{"compound": "C12H11BrN2O2S", "space_group": "#2", "method": "r2SCAN+rVV10", "formation energy [eV per atom]": -0.2}
{"compound": "Gd4MgIr", "space_group": "#216", "method": "r²SCAN", "shear modulus [GPa]": 25.1, "Young's modulus [GPa]": 65.4, "Poisson ratio": 0.30, "density [g/cm³]": 8.43, "hydrostatic bulk modulus [GPa]": 55.7, "universal anisotropy index": 0.00}
{"compound": "NaCdPuCl6", "space_group": "#163", "method": "r2SCAN+rVV10", "site moments (Pu) [μB]": 4.71}
{"compound": "CuGaTe2", "space_group": "#160", "method": "r2SCAN+rVV10", "wavelength (dip in reflectance) [nm]": 650, "reflectance (dip in reflectance) [%]": 29}
{"compound": "SrSnTe3", "space_group": "Pnma", "method": "r2SCAN+rVV10", "mean Bader basin volume (Sr) [Å³]": 20.4, "mean Bader basin volume (Sn) [Å³]": 22.3, "mean Bader basin volume (Te) [Å³]": 39.5}
{"compound": "Cs3Pb2I5Br2", "space_group": "#139", "method": "r2SCAN+rVV10", "volume [Å³ per atom]": 49}
{"compound": "Sr2TeI2", "space_group": "#164", "method": "r2SCAN with spin–orbit coupling", "valence split off energy [eV]": 0.80, "valence spin splitting [meV]": 0.00, "valence spin splitting coefficient α [eV Å]": 0.00, "conduction spin splitting [meV]": 0.00, "conduction spin splitting coefficient α [eV Å]": 0.00}
{"compound": "ScMgCo", "space_group": "#63", "method": "r²SCAN", "volume [Å³ per atom]": 19}
{"compound": "ordered Hf0.5Zr0.5Ge2", "space_group": "#38", "method": "r²SCAN", "volume [Å³ per atom]": 18}
{"compound": "Ta4NbCr", "space_group": "#123", "method": "r²SCAN", "unscreened plasma energy of free electrons [eV]": 6.75, "least unscreened plasma energy over polarisations [eV]": 4.65, "lowest plasmon [eV]": 21.59, "sunlight absorbed by an opaque piece [%]": 35, "daylight through a 10 nm film [%]": 23, "width of hyperbolic range [eV]": 0.00}
{"compound": "BaTa2N4", "space_group": "#9", "method": "r2SCAN with spin–orbit coupling", "valence spin splitting [meV]": 4, "valence spin splitting coefficient α [eV Å]": 0.09, "conduction spin splitting [meV]": 130}
{"compound": "MgZr6N", "space_group": "#2", "method": "r²SCAN", "bulk modulus [GPa]": 84}
{"compound": "MgWRh2", "space_group": "#123", "method": "r²SCAN", "elastic constant (C11) [GPa]": 364, "elastic constant (C12) [GPa]": 89.1, "elastic constant (C13) [GPa]": 131, "elastic constant (C33) [GPa]": 221, "elastic constant (C44) [GPa]": 124, "elastic constant (C66) [GPa]": 80.9}
{"compound": "PaPdP2", "space_group": "I4/mmm", "method": "r²SCAN", "colour CIELAB (L*)": 77, "colour CIELAB (a*)": 3, "colour CIELAB (b*)": 1, "colour CIELAB (C*)": 3}
{"compound": "Ac2MnSnO6", "space_group": "C2/m", "method": "r2SCAN+U", "energy above hull [meV/atom]": 0.0, "density [g/cm³]": 8.53, "formation energy with spin-orbit coupling [eV/atom]": -2.928}
{"compound": "Zr2Ni2Sn", "space_group": "#127", "method": "r²SCAN", "bulk modulus [GPa]": 146}